Task: estimate the PBEsol result for IrAl (CsCl prototype), Σ3 (111)[1-10] symmetric tilt grain boundary, Mo on Ir site (one solute atom per 0.62 nm²) (remark: not checked against measurements).
Answer: minimum segregation energy over all sites, relative to a substitutional site in bulk IrAl (negative if bound) 1.00 eV

Task: estimate the r2SCAN result for P substituting for Ir at the coincidence interface of IrAl(110) with O-terminated α-quartz SiO2(0001) (substituting on the most open Ir site, one solute atom per 1.27 nm², matched at 10:6 surface cells, rotated by 0°, SiO2 strained by 1.4% and -0.6%) (remark: not checked against measurements; an idealized interface, with no sites tried inside the SiO2; the partner has distorted; the host has moments that may be an artifact).
Answer: energy of the segregated solute minus that of the solute on a substitutional site in bulk IrAl -5.47 eV